With DFT-PBEsol, we obtain for a nanosheet of In<sub>10</sub>AlGaTe<sub>12</sub> an energy of mixing from In5GaTe6 and In5AlTe6 as such sheets of -0.123 meV/atom.